First-principles data

interstitial H in a-InGaZnO4 cooled at a rate of 270 K ps⁻¹, structure 3, 168 atoms per cell, E_F = E_C, μ = ½E(H2) by HSE06 (remark: a learned potential made the glass; the activation energy is too high, to judge by measurements) -> E_f + E_m (lowest formation energy, long-range migration barrier), q = +1 0.20 eV